Computed values

At the r²SCAN level, LiCuU2O2Se2 in P-4m2 shows an electrons per atom (filled shells, O 2p) of 4.6, a band centre from the valence band top (filled shells, O 2p) of -5.77 eV, an electrons per atom (filled shells, Se 4p) of 4.8 and a band centre from the valence band top (filled shells, Se 4p) of -4.68 eV.